DFT results

Calculations on Co7Sn8 (space group P2/m) with r²SCAN yield a Co 3d partial density of states at the Fermi level per eV per Co atom of 0.48, a Sn 5s partial density of states at the Fermi level per eV per Sn atom of 0.030 and a Sn 5p partial density of states at the Fermi level per eV per Sn atom of 0.20.
Calculations on LaCoGeSi2 (space group I4mm) with r²SCAN yield a La 5d partial density of states at the Fermi level per eV per La atom of 0.23, a La 4f partial density of states at the Fermi level per eV per La atom of 0.12, a Co 3d partial density of states at the Fermi level per eV per Co atom of 0.52, a Ge 4s partial density of states at the Fermi level per eV per Ge atom of 0.013, a Ge 4p partial density of states at the Fermi level per eV per Ge atom of 0.35 and a Si 3p partial density of states at the Fermi level per eV per Si atom of 0.16.